formula & space group & case & functional & remark & result \\
\hline
TaZnAl2 & I-4m2 & - & SevenNet-0 (machine-learned potential) & - & formation energy -0.3 eV atom⁻¹ \\
FeSbV & P6$_{3}$/mmc & - & DFT-r2SCAN & doubtful & V/N 15 A^3/atom \\
Fr$_{2}$H$_{6}$Pd & Fm-3m & pressure: 3 GPa & DFT-r2SCAN & - & cell parameter a 8.694 Å; density 5.645 g cm⁻³; mean NN distance 1.957 Å; minimum distance from H to its nearest neighbors 1.623 Å; maximum first-shell H–neighbour separation r$_{max}$ 1.623 Å; ΔV/V -14.90 % \\
Te₄Sb₃AsBr₄ & Cm & - & DFT (LDA) & - & V/N 30 A^3/atom \\
Be$_{2}$HgS$_{4}$Zn & P-42m & (001) biaxial strain, ε = +0.5% & DFT-PBEsol & - & ε$_{s}$ 10 \\
PdAl & P213 & +2% biaxial strain in the (001) plane, other dimensions held & DFT-PBEsol & - & calculated energy gap 0.0 eV \\
Pd$_{3}$Rb$_{2}$Se$_{4}$ & Fmmm & - & r2SCAN+D3(BJ) & - & formation energy -0.8 eV atom⁻¹ \\
Ag$_{2}$CuRbS$_{2}$ & I4/mmm & - & optB88-vdW & - & formation energy -0.5 eV atom⁻¹ \\
Al$_{3}$As$_{3}$InSb & P3m1 & (10-10) biaxial strain, ε = +3% & DFT-HSE06 & - & lattice parameter c 14.13 Å; density 4.188 g cm⁻³; mean NN distance 2.545 Å; minimum distance from Al to its nearest neighbors 2.512 Å; maximum first-shell Al–neighbour separation r$_{max}$ 2.642 Å; out-of-plane strain normal to (10-10) -1.781 % \\
AlInN$_{2}$ & R-3m & (11-20) biaxial strain, ε = -0.8% & DFT-r2SCAN & - & lattice parameter c 15.17 Å; density 6.832 g cm⁻³; mean NN distance 2.120 Å; minimum distance from N to its nearest neighbors 2.067 Å; maximum first-shell N–neighbour separation r$_{max}$ 2.280 Å; out-of-plane strain normal to (11-20) 0.444 % \\
CaVB4 & P6/mmm & - & SevenNet-0 (machine-learned potential) & - & C44 91.30 GPa; Voigt-Reuss-Hill Poisson ratio ν$_{VRH}$ 0.279; polycrystalline P-wave velocity 9.647 km/s; polycrystalline shear wave velocity 5.342 km/s; Debye temperature from elastic wave velocities 828.6 K \\
AgLiO$_{4}$S & I-4 & - & DD-RSH-CAM & - & calculated lowest direct band-gap energy E$_{dir}$ 8.557 eV \\